DFT results

[HSE06] calcium orthosilicate in C2, monoclinic: calculated minimum vertical gap between the valence and conduction bands = 5.87 eV, calculated E_g^SOC = 5.87 eV
[r²SCAN] Rb2CuAuO4 in Amm2: shortest Cu–O distance = 1.83 Å, shortest Au–O distance = 2.00 Å, shortest Rb–O distance = 2.78 Å